Calculated properties

* Cs2 S10 Sb2 Sn3 (space group P21/c): r2SCAN+rVV10 electron DOS effective mass 3.4 mₑ, N_C (300 K) 1.6e+20 cm^-3, energy offset of the second conduction band from the first 0.00 eV, hole mass 7.5 mₑ, hole DOS effective mass 8.6 mₑ, effective DOS N_v (T = 300 K) 6.3e+20 cm^-3
* F1 Fe1 O1 (space group P42/m): r2SCAN+U elastic modulus c16 -0.6 GPa
* Ag2ReF7 (space group C2/c): r2SCAN formation energy relative to the convex hull 4 meV/atom, E_coh 3.86 eV atom⁻¹, ρ 6.36 g/cm^3, formation energy per atom including spin-orbit coupling -1.906 eV atom⁻¹
* Br6 La1 Rb1 Zn1 (space group P-31c): r2SCAN+rVV10 shifted to the HSE06 gap ordinary index n_o at 589 nm (E ⊥ c) 1.85, refractive index along the c axis at 589 nm 1.80
* CaBPO5 (space group P3121): r2SCAN shifted to the HSE06 gap RI (long-wavelength limit) 1.65, high-frequency dielectric constant 2.73, RI at 589 nm 1.66, optical anisotropy Δn in the long-wavelength limit 0.012, birefringence Δn at 589 nm 0.012, Abbe number 85
* BaLaMg2Rh (space group P4/mmm): r2SCAN Im ε_inter at ħω = 0.5 eV 21, Im ε_inter at ħω = 0.75 eV 18, Im ε_inter at ħω = 1 eV 10, Im ε_inter at ħω = 1.25 eV 11, Im ε_inter at ħω = 1.5 eV 15, Im ε_inter at ħω = 2 eV 13
* Zr3Al (space group Pm-3n): r2SCAN E_form -0.26 eV atom⁻¹
* FeHP2O7 (space group P21/c): r2SCAN+U formation energy relative to the convex hull 0.0 meV/atom, ρ 3.07 g/cm^3
* Al1 Ca1 Pd1 Sr1 (space group R3m): r2SCAN+rVV10 (remark: metallic, and in good metals electrons carry most of the heat) B/G ratio 3.81, longitudinal sound velocity v_L 3.29 km/s, transverse elastic wave velocity v_t 1.45 km/s, average speed of sound 1.64 km/s, Debye characteristic temperature 154 K, κ_min 0.35 W/(m·K)
* Bi3 Ca4 (space group I-43d): r2SCAN+rVV10 atomic volume 31.5 Å3/atom
* Cs4KLiGa2F12 (space group R-3m): r2SCAN r2SCAN band gap without spin-orbit coupling 7.35 eV
* Co1 F6 Li1 Tl1 (space group P42nm): r2SCAN+U number of electrons in occupied 2p states per F atom 5.7, mean energy of the filled fluorine 2p states measured from the valence band edge -3.64 eV
* S8 Ti1 V4 (space group P63/mmc): r2SCAN mean Bader atomic volume of titanium 9.3 Å3, mean Bader atomic volume of vanadium 9.3 Å3, mean Bader atomic volume of sulfur 21.2 Å3
* Cu2Au3 (space group Immm): r2SCAN atomic volume 15.2 Å3/atom
* Al2 Pd3 Zn1 (space group P4/mmm): r2SCAN volume-normalised absorption cross-section of a small spherical particle in water over 400–700 nm 39 μm²/μm³, volume-normalised absorption cross-section of a small spherical particle in water over 700–1350 nm 1.4 μm²/μm³
* Ga2 Pd8 Te1 (space group C2/m): r2SCAN elastic modulus c46 5.0 GPa